| Crystal | Symmetry | Case | Method | Remark | Result |
|---|---|---|---|---|---|
| CaAgSb | P-6m2 | - | DFT (PBEsol) | - | average DOS within approximately ±0.2 eV of the Fermi level 0.205 states/eV per atom; G_Hill 27.40 GPa; VRH-averaged elastic modulus E 69.52 GPa; elastic modulus C11 124.3 GPa; elastic modulus C12 59.61 GPa; elastic modulus C13 25.13 GPa |
| trigonal lithium hexafluorozirconate | - | - | DFT (PBEsol) | - | elastic modulus C33 115.6 GPa; elastic modulus C44 46.07 GPa; Poisson's ratio ν_H in the Hill approximation 0.245; longitudinal wave velocity of the polycrystalline aggregate 5.458 km s⁻¹; polycrystalline transverse sound velocity 3.171 km s⁻¹; Debye temperature from elastic constants 470.1 K |
| Mg2PdAl | P4/mmm, tetragonal | - | r2SCAN meta-GGA | without LO-TO splitting | highest-frequency Γ mode without LO–TO splitting 350 cm⁻¹ |
| Sn2Pb3Si3 | Amm2 | +1.5% biaxial strain in the (001) plane | TM | - | calculated E_g 0.00 eV |